First-principles data

Mg₆Cd₆Sn₁₂BiP₂₃ (P1, triclinic)
functional: HSEsol
theoretical band gap: 1.49 eV

AlBO₃ (C2/c, monoclinic)
functional: hybrid DFT (HSE06)
theoretical band gap: 8.65 eV

TmAgS2 (Pnma)
functional: hybrid DFT (HSE06)
remark: 4f levels left out
theoretical band gap: 3.09 eV

Ba₂MgH₆ (Fm3̄m, cubic)
functional: hybrid DFT (HSE06)
theoretical band gap: 3.38 eV

litharge (PbO)
functional: QSGW
theoretical band gap: 2.75 eV
lab value: band gap = 1.9 eV (litharge (α, tetragonal))

Zn₃RuW₄O₁₆ (P2/c, monoclinic)
functional: r2SCAN+U
theoretical band gap: 0.96 eV

In7Ga16SbN24 (Pm)
functional: hybrid DFT (HSE06)
theoretical band gap: 0.83 eV

SrCaMn₂O₆ (Pmn2₁, orthorhombic)
functional: hybrid DFT (HSE06)
theoretical band gap: 2.33 eV

ZnBe3Te4 (P63mc)
functional: HSE06 with spin-orbit coupling
theoretical band gap: 2.16 eV

Bi₈Sc₇Ir(BO₃)₁₆ (R3̄, rhombohedral)
functional: DFT (r2SCAN)
theoretical band gap: 2.70 eV

GdZn₁₅GaGe₁₅As₂₄P₈ (P1, triclinic)
functional: hybrid DFT (HSE06)
theoretical band gap: 1.22 eV

Li₁₂Mg₃Hf₂Zr₇N₁₈ (C2/m, monoclinic), start: r²SCAN
functional: GW (G₀W₀@r2SCAN)
theoretical band gap: 2.65 eV

NaAuIn₃Pb (Pmma, orthorhombic)
functional: DFT (r2SCAN)
theoretical band gap: 0.00 eV

Ca₄PdO₅ (I4/m, tetragonal), without spin polarization
functional: r2SCAN+rVV10
theoretical band gap: 0.00 eV

Cs3TlCl4 (P4/mmm)
functional: r2SCAN+rVV10
theoretical band gap: 4.42 eV

Cu₃PS₄ (I4̄2m, tetragonal)
functional: hybrid DFT (HSE06)
theoretical band gap: 2.13 eV